First-principles data

Q: What does DFT-HSE06 give for a slab model of the (100) surface of AgMgSr6 (thickness ≈ 9 Å, indexed as {110} in the underlying tetragonal cell, In substituted for the outermost Mg)?
A: The calculated band gap is 0.0 eV.

Task: estimate the r2SCANh result for monoclinic CdZnGe2P2As2 (C2, No. 5).
Answer: calculated band gap 1.3 eV

Q: What does DFT-PBEsol give for a slab model of the (001) surface of Rh2B (~8 Å thick, outermost Rh replaced by Pd)?
A: The calculated band gap is 0.0 eV.

Q: What does r2SCAN+rVV10 give for tetragonal Ir4FeRu4 (I4/mmm, No. 139)?
A: The calculated band gap is 0.0 eV.